First-principles data

Within RPBE on r2SCAN geometries, Ga_Ru at the (112) APB in cubic ruthenium aluminide (Pm-3m) (with a shift of 1/2[11-1], after sliding sideways from the ideal structure) (remark: not checked against measurements) is found to have an E_seg at the site nearest the fault plane, negative for binding of -0.544 eV.